DFT results

the aqueous cleavage of the Si-N bond of SiF3-NHSiF3 (a cluster model of silicon nitride) by H3PO4, 3 further explicit waters, etchant at 1 mol/L, associative path | r²SCAN-D4/SMD//B3LYP-D4 (remark: this method missed its lab check; the change with temperature is unreliable; ωB97M-V's Si-N barriers are far below those from measured etch rates) | log10 of the Eyring rate constant per bond (s⁻¹) at 80 °C and 1 M etchant: 7.1 | log10 of the Eyring rate constant per bond (s⁻¹) at 160 °C and 1 M etchant: 7.2
gallium zinc oxide (amorphous, 5 Ga per 1 Zn), O atom (neighbours Ga at 1.85 Å (which has 4 O), Ga at 1.92 Å (4 O), Ga at 1.97 Å (4 O); 1.42 Å from the defect) at an O vacancy (charge +2; the missing O was bonded to 3 Ga; nearest metals Ga at 2.0 Å, Ga at 2.2 Å, Ga at 2.2 Å, Ga at 3.1 Å and Ga at 3.6 Å) | r²SCAN (remark: not checked against measurements; a learned potential made the glass; without the cell's charged background, about 0.2 eV higher per unit of positive charge; with the core hole its sign may differ) | initial-state O 1s binding energy relative to the average for oxygen in the defect-free film: 0.89 eV | initial-state oxygen 1s core-electron binding energy minus that of the same atom without the defect: 1.47 eV
wurtzite ZnO (P63mc), Cu on Zn's site next to S on O's site, charge +2, spin 1/2, about C1 symmetry, nucleus: Cu with 2 O at 1.82 Å, 1 S at 2.18 Å and 2 Zn at 2.59 to 2.72 Å, part of the defect and with the most spin | r²SCAN on HSE06 geometries (remark: transition-metal guests' couplings missed their lab check; the orbital term is left out, and may be large) | dipolar ⁶³Cu hyperfine coupling A_dip (A∥ = A_iso + 2A_dip): -166 MHz
amorphous In-Ga oxide (In:Ga = 1:1), O atom (neighbours Ga at 1.82 Å (which has 4 O), Ga at 1.84 Å (4 O), In at 2.24 Å (6 O); 1.98 Å from the defect) at an O vacancy (charge +2; the missing O was bonded to 1 In and 2 Ga; nearest metals Ga at 2.2 Å, Ga at 2.3 Å, In at 2.5 Å, Ga at 2.8 Å and Ga at 3.6 Å), 1 eV broadening, energy scale calibrated to ZnO's measured peak | r²SCAN with a full core hole (remark: such values missed their lab check; a learned potential made the glass) | photon energy at which the O K-edge absorption cross section first reaches 0.25 Mb: 532.58 eV | intensity-weighted mean energy of the O K-edge absorption (528–548 eV): 538.76 eV | position of the 1st of 2 absorption peaks at the O K edge: 534.6 eV | O K-edge absorption peak energy (2nd of 2 peaks): 537.8 eV
(01-12) surface of GaF3 with one extra GaF3 unit, reaction GaBr* + F* + HBr(g) → GaBr2* + HF(g) at the added Ga atom (originally bonded to 6 F), 2.01 nm^2 surface supercell | rev-vdW-DF2//r²SCAN+rVV10 (remark: not checked against measurements; a state may be metastable) | ΔE_rxn for the ligand-uptake step: -0.37 eV
TS1 for aqueous NH3-assisted Si–O hydrolysis of the SiO2 model cluster Si(OSiH3)3-OH, 3 further explicit waters, etchant at 1 mol/L, associative path; at this point: Si-O forms | B3LYP-D4/C-PCM | interatomic distance r(Si-O) for the bond to the departing group: 1.632 Å | imaginary frequency (absolute value): 105 cm⁻¹ | d(Si–O) of the forming bond: 2.222 Å | angle between the incoming and leaving groups at the reaction center: 86 degrees
a-Al2O3 between two Mo(110) contacts (6.2 extra O/nm²), Mo atom (bonded to 1 O at 2.47 Å, 1 Cl at 2.48 Å and 9 Mo at 2.53 to 3.23 Å; bonded to the added Cl; in the electrode's outer plane) at interstitial Cl (2.2 Å into the amorphous Al2O3 from the electrode's outer plane) in a stack | LAK ΔSCF on r²SCAN geometries (remark: atoms' shifts narrowly missed their lab check; one small model of the interface; the stack has a lower, rebuilt form; includes a wider rearrangement of the stack) | change in the same atom's Mo 3d binding energy on introducing the defect: -0.39 eV
tetragonal (P42/nmc) ZrO2 with La on 6.25% of the cation sites and Cl on 3.12% of the anion sites, stress-free, one quasi-random Zr30La2O62Cl2 cell | r²SCAN+rVV10 (remark: the tetragonal cell is distorted, and is tetragonal only on average) | effective coordination number (ECN) of La: 7.3 | d_mean(La), bond length: 2.432 Å | effective coordination number (ECN) of Zr: 6.5 | d_mean(Zr), bond length: 2.150 Å | effective coordination number (ECN) of Cl: 3.5 | d_mean(Cl), bond length: 2.621 Å
amorphous In2O3, O atom (bonded to 4 In at 2.10 to 2.34 Å) (the lower in coupling of 2 such), quenched, defect-free, sample ID 6 | r²SCAN with semicore states (remark: such values missed their lab check; a learned potential made the glass) | ¹⁷O NMR quadrupolar coupling parameter C_Q: -1.54 MHz
free-standing TiO2 in the rutile structure (P42/mnm, (110) slab, thickness = 6 cation layers), p(2×1), clean surfaces, 1 Ba on Ti sites plus 1 O vacancy per 38 Å², dopants one cation layer below the surface | r²SCAN on r²SCAN+rVV10 geometries (remark: not checked against measurements) | solution energy (taking up rock-salt BaO and giving off rutile TiO2): 0.257 eV per Ba | doping-induced change in the vacuum level difference (dopant-side surface minus opposite surface): 0.31 eV
Si–Br bond-breaking reaction of Si(SiH3)3–Br, a cluster model for Si following halogen-based etching, with HF2⁻(aq), associative attack at 1 molar etchant, with 6 more water molecules included explicitly | PBE0-D3(BJ)/SMD//B3LYP-D4 (remark: this method missed its lab check) | G_rel of the reactant complex (RC) at 25 °C, with the infinitely separated reactants set to zero: 27.9 kJ/mol | Gibbs free energy of the first transition state (Si-F bond formation) relative to the separated reactants at 25 °C: 31.1 kJ/mol | free energy ΔG of the reaction intermediate referenced to infinitely separated reactants (adduct, 25 °C): -5.9 kJ/mol | Gibbs energy ΔG of the post-reactive complex relative to the reactants at infinite separation (25 °C): -6.1 kJ/mol
O(2×2)/Ru(0001) surface with hcp-site O at 1/4 ML coverage, F atom (bonded to C, and to Ru of the surface) of intact adsorbed CF2, surface coverage 0.99 nm⁻² | RPBE ΔSCF on r²SCAN+rVV10 geometries (remark: its lab check passed, but had no case like this; at best metastable, as a reacted form is lower) | F 1s binding energy (referenced to the Fermi level, calibrated to one measured line): 685.39 eV
H interstitial close to the Ge(110)/GeO2 interface, on the a-GeO2 side, 5.6 Å from interface 2, bonds to O: 1 at charge +1, 1 at charge -1 | HSE (remark: one site in one model; its rebonding leaves an atom further out short of a bond; the H stays a proton, with its electrons on the stack's own atoms; this method missed its lab check) | Fermi energy relative to the Ge VBM at which charge states +1 and -1 are equally stable: 0.59 eV | EC − Et (+1/-1, Ge): 0.07 eV | (+1/-1) charge transition level above the VBM of amorphous GeO2: 3.90 eV | trap depth below the conduction band of amorphous GeO2, +1/-1 transition: 1.28 eV
a-GeSe, reaction Ge-Se + H2 → Ge-H + H-Se of one molecule with one Ge-Se bond, for one 2.53 Å bond between the attacked Ge (bound to 2 Se, 1 Ge) and the leaving Se (bound to 2 Ge, bond angle 99°), selected for a low-energy transition state | PBE0-D3(BJ) on r²SCAN+rVV10 geometries (remark: a learned potential made the glass) | calculated zone-center band gap of the bare supercell before adding the molecule: 1.99 eV | calculated Eg(Γ) of the cell in the reactant complex: 2.01 eV | calculated Γ-point band gap of the product supercell: 2.06 eV
bare rutile SnO2(110), C atom (in C5HF6O2; bonded to 3 F and C; one of 2 alike) of reacted hexafluoroacetylacetone (enol) (split into C5HF6O2 (on Sn) and H (on O)), coverage 0.78 per nm² | PBEsol ΔSCF on r²SCAN+rVV10 geometries (remark: not checked against measurements; other products may be lower) | ΔBE(C 1s) relative to the C bonded to 3 F and C in gaseous hfacH, average of 2 such atoms: -1.08 eV
a C dangling bond (backed by three Si) near the interface of SiO2 on the polar faces of 4H-SiC, 0.8 Å into the 4H-SiC from interface 2, the C face, (000-1), of 4H-SiC against SiO2, total charge 0, reaction: C-H + HF → C-F + H2 | HISS (remark: one path at one site in one model; not checked against measurements) | EIS − [E(neutral passivated site) + E(HF, gas)]: -0.11 eV | transition-state energy ETS referenced to the isolated neutral passivated dangling bond and HF(g): 5.28 eV | ΔE of the final state (reference: passivated site alone at q = 0 and free HF): 2.19 eV | E(separated products) − E(separated reactants): 2.11 eV